## LaMn6Sn4Ge2 (space group P6/mmm)
MACE-MPA-0 (machine-learned potential) results
remark: without LO-TO splitting
maximum zone-center phonon frequency (no LO-TO splitting): 207 cm^-1

## NiCo4 (space group No. 87)
HSE12s results
remark: doubtful: the cell isn't fully relaxed
calculated band gap: 0.00 eV

## hexagonal-diamond Ge (space group No. 194)
HSE06 results
calculated largest energy gap near the Fermi level: 0.357 eV
calculated ε(lowest unoccupied) − ε(highest occupied): 0.357 eV

## NiPt2Fe (space group No. 123), point defect Sn_Ni, 1-in-8 replacement
r²SCAN results
remark: doubtful
net μ_spin per cell: 39.56 Bohr magnetons

## CoMo2Ti3 (space group No. 123), point defect V_Mo^{×}, 24-atom supercell, elemental reference states
r²SCAN results
E_f: 1.84 eV

## rhombohedral FeBiO3 (space group No. 161), point defect Li_Fe, 1-in-8 replacement
HSE06 results
calculated largest energy gap near the Fermi level: 1.908 eV
calculated ε(lowest unoccupied) − ε(highest occupied): 0.000 eV
net μ_spin per cell: 3 Bohr magnetons
highest spin moment of any atom: 4.123 Bohr magnetons

## ScGeTe (space group P4/nmm), (100) surface, 5.7 Å film
HSE06 results
remark: doubtful: it includes the strain energy of another functional's geometry
surface energy: 1.05 J/m²

## WMnBaO6 (space group No. 149), point defect V_O^{×}, 27-site supercell
MS-B86bl results
net μ_spin per cell: 11 Bohr magnetons
highest spin moment of any atom: 3.599 Bohr magnetons

## CuIrBa (space group No. 12), point defect La_Ba, 1-in-12 replacement
PBEsol results
density of states within about 0.4 eV of the Fermi energy: 0.529 states/eV per atom

## Pt3SrP (space group No. 6), point defect Sr_Pt^{×} (12-fold site), 30-site supercell
PBEsol results
density of states within about 0.4 eV of the Fermi energy: 0.436 states/eV per atom

## ZrTiPd14 (space group P4/mmm), neutral Pd vacancy (site 1 of 5), 32-atom cell
r²SCAN results
density of states within about 0.4 eV of the Fermi energy: 0.921 states/eV per atom

## Ba2GeP2 (space group No. 14), point defect In_Ge, 1-in-8 replacement
M11 results
net μ_spin per cell: 1 Bohr magnetons
highest spin moment of any atom: 0.148 Bohr magnetons

## PbSr4Se5(100) surface (space group No. 87), film thickness 9.8 Å
PBEsol results
calculated smallest direct gap: 2.054 eV

## USbBi (space group P4/nmm), Cd substituting for Bi, 1 in 8
rVV10 results
remark: doubtful: it includes the strain energy of another functional's geometry
energy of substitution: -0.11 eV

## Y3NiAlS7 (space group P63), Cl substituting for S (site 3 of 3), 1 in 14
r²SCAN results
unit-cell parameter a: 9.568 angstrom
c: 6.169 angstrom
mean dopant-site bond length (CN = 5): 2.896 angstrom
lattice volume change on a per-atom basis: 0.359 %

## Sc5HfN6 (space group C2/m), (010) surface, 4.7 Å film
r2SCAN+SOC results
density of states within about 0.2 eV of the Fermi energy: 0.223 states/eV per atom

## LiCaAs, (001) film, about 8 Å thick
PBEsol+D3 results
conduction band minimum below the vacuum level: 1.94 eV

## TiRh8, (110) film, about 11 Å thick ({100} on the underlying cubic axes), with Pt for the outermost Rh
BLYP results
density of states within about 0.2 eV of the Fermi energy: 1.082 states/eV per atom

## Mo11V(001) surface (space group No. 71), film thickness 6.6 Å
PBEsol results
workfunction: 4.86 eV

## SnGe2SiTe2S6 (space group No. 1)
PBEsol results
formation energy referenced to the P-4 phases of SnGe2SiTe8 and SnGe2SiS8: 13.48 meV per atom

## InCuBa3 (space group No. 12)
PBEsol results
density of states within about 0.2 eV of the Fermi energy: 1.089 states/eV per atom
Voigt–Reuss–Hill shear modulus: 6.53 GPa
Hill Young's modulus EH: 17.11 GPa
νH: 0.310
polycrystalline longitudinal sound velocity: 2.188 km/s
transverse elastic wave velocity in the polycrystal: 1.148 km/s

## AuPtCa4, film with its surfaces parallel to the (101) planes, around 12 Å thick, {111} surface in the parent cubic setting
r²SCAN results
density of states within about 0.2 eV of the Fermi energy: 0.326 states/eV per atom

## MgRa2F6(100) surface (space group No. 139), film thickness 8.2 Å
HSE12 results
ionization potential: 8.98 eV

## Mo6NbTa (space group No. 123)
r²SCAN results
density of states within about 0.4 eV of the Fermi energy: 0.491 states/eV per atom